{"compound": "bare W(110)", "system": "C atom (bonded to 3 H and O) of intact adsorbed MeOH, coverage 0.88 per nm²", "method": "r2SCAN+rVV10", "r(C-H) [angstrom]": 1.09, "r(C-O) [angstrom]": 1.45, "height h above the top non-H atom of the adsorbate-free slab [angstrom]": 3.3}
{"compound": "amorphous Ga-Zn mixed oxide with a molar Ga-to-Zn ratio of 5:1", "system": "O atom (neighbours Ga at 1.84 Å (which has 5 O), Zn at 1.87 Å (4 O), Ga at 1.87 Å (5 O); 2.74 Å from the defect) at an O vacancy holding one H (charge +1; as H on metal; the missing O was bonded to 3 Ga; nearest metals Ga at 1.8 Å, Ga at 2.0 Å, Ga at 2.0 Å, Zn at 3.2 Å and Ga at 3.4 Å)", "method": "HSE06 on r2SCAN geometries", "remark": "such values missed their lab check; a learned potential made the glass; includes a lasting rearrangement of the glass", "¹⁷O C_Q [MHz]": 4.05, "quadrupole asymmetry parameter η": 0.37}
{"compound": "4H-silicon carbide", "system": "N(i) center, net spin moment: 1 μB for charge 0, 0 μB for charge -1, metastable defect configuration for charge 0", "method": "HISS + one-dimensional multiphonon theory with HSE06 coupling", "remark": "one vibration describes it poorly; other routes probably dominate; depends on where the coupling is taken; such values missed their lab check badly, and real capture can be far faster", "direct multiphonon hole capture cross-section at 300 K, charge state -1 [cm²]": 1.8e-18}
{"compound": "(Li, In)-codoped w-ZnO with Li on 25% and In on 25% of cation sites", "system": "zero stress, one Zn24Li12In12O48 special quasirandom structure (SQS)", "method": "HSE06 hybrid DFT", "remark": "the same calculation in r2SCAN+rVV10 missed its lab check", "in-plane optical dielectric constant (perpendicular to c)": 3.64, "high-frequency dielectric constant parallel to the c axis": 3.74}